Within vdW-DF-C09, trigonal MgLaNi$_{2}$Ga$_{2}$ in P$\bar{3}$m1 is found to have a calculated band-gap energy of 0.0 eV.